hydroxylated rutile SnO2(110), with 4.7 terminal OH and 4.7 bridging OH per nm², after adsorbing 4.7 HF per nm², 1.29 nm² cell / r2SCAN+rVV10 (remark: from a provisional projection; sensitive to the slab's thickness) / ⟨ICOHP⟩ of F–Sn bonds, added F bound to 1 Sn -5.15 eV / avg. F-Sn bond order from ICOBI, added F on 1 Sn 0.47